First-principles data

Formula & System & Functional & Remark & E_B(F 1s) minus E_B of F bonded to C in gaseous C4F6 (F–C 1.35 Å) [eV] & Initial-state part of the F 1s shift (relative to F bonded to C in gaseous C4F6, F-C 1.35 Å) [eV] & Final-state (screening) part of the F 1s shift (relative to F bonded to C in gaseous C4F6, F-C 1.35 Å) [eV] \\
\hline
monoclinic HfO2 with a fluorinated (001) face carrying bridging fluorine at an areal density of 7.6 nm⁻² & F atom (bonded to Hf of the surface) of reacted hexafluorobutadiene (split into C4F5 (on Hf and O) and F (on Hf)), at a coverage of 0.95/nm² & r2SCAN ΔSCF on r2SCAN+rVV10 geometries & not checked against measurements; one of several forms of this termination; the surface is metastable, as it has a lower form; other products may be lower & -3.94 & -2.18 & -1.76 \\